Computed values

crystal	space group	system	functional	remark	result
Sr₂AsCl	No. 166	-	HSE06	-	theoretical band gap 2.07 eV
ordered CdS₀.₂₅Te₀.₇₅	No. 160	-	HSEsol	-	theoretical smallest direct gap 1.002 eV
Ti₃GeO₈	No. 12	-	revTPSS	-	theoretical band gap 1.57 eV
BaCu₂GeSe₄	No. 23	-	r²SCAN	without LO-TO splitting	top optical phonon 277 cm-1
Mg₂EuAs₂	No. 164	-	PBEsol	-	spin polarisation near the Fermi level 98.54 %; largest spin moment on one atom 6.817 μB
SnGeSi₄	No. 156	at 2 GPa	PBE0	-	theoretical band gap 1.33 eV
TiV₂Mn₃	No. 123	-	r²SCAN	doubtful	energy of formation -0.22 eV/atom
CsRbPb₂STe₂	No. 8	+5.4% shear strain between [001] and [010]	HSE06	-	theoretical band gap 1.33 eV
ordered In₀.₄Al₀.₆N	No. 166	at 7.5 GPa	LDA	-	theoretical band gap 2.36 eV
Ti₆Cd₂Cu	No. 69	-	HSE06	-	volume 17.4 Å³/atom
Ga₂Al₂P₃Sb	No. 156	-	r²SCAN+SOC	-	energy of formation -0.48 eV/atom
Cs₂Na₂Mg₄AsP₃	No. 107	-	PBEsol	-	energy of formation -0.61 eV/atom